DFT results

SiO2 on Si(001) (model 3), Si atom (bonded to 4 Si at 2.35 to 2.57 Å; 2.1 Å from the defect's centre; 7.7 Å into the Si from the interface) at a Si vacancy (charge -2; 8.8 Å into the Si from the interface) in a stack by r2SCAN ΔSCF on HSE06 geometries (remark: atoms' shifts narrowly missed their lab check; one small model of the interface; the carrier is trapped on other atoms nearby; the frozen core made Si's shifts 12% too large in test molecules) → core-level Si 2p binding-energy shift (relative to the same atom without the defect) -0.87 eV